Calculated properties

formula, space group, system, functional, remark, isotropic ¹¹⁹Sn hyperfine coupling constant A_iso [MHz], A_dip(¹¹⁹Sn) (A∥ = A_iso + 2A_dip) [MHz]
rutile SnO2, P42/mnm, "complex of an aluminum dopant on a tin site and an aluminum dopant on a tin site (AlSn–AlSn), charge 0, spin 1, about C1 symmetry, nucleus: Sn with 6 O at 2.02 to 2.23 Å, 3.74 Å from the atom with the most spin", DD-PBE0 on HSE06 geometries, the isotropic part lacks core polarization, 49.8, 2.84